* Hf2O(SO4)3 (R-3c): r2SCAN calculated band gap 5.62 eV
* ThSb2O7 (Imma): HSE06 calculated band gap 3.56 eV
* GeMoN2S (P3m1): HSE06 calculated band gap 1.94 eV
* Ag2CdGeTe2Se2 (C2): HSE06 calculated band gap 0.79 eV